| crystal | system | method | remark | d(C–N) in the adsorbate [Å] | d(N–Si) in the adsorbate [Å] | maximum Si–H bond distance in the adsorbate [Å] |
|---|---|---|---|---|---|---|
| SiH3N(CH3)2 on Si-terminated CoSi2(111) with 9.0 Cl atoms per nm² preadsorbed | in-plane cell area 1.12 nm² | rev-vdW-DF2 | the surface itself rearranges; may include a further rebuilding of the surface | 1.45 | 1.74 | 1.50 |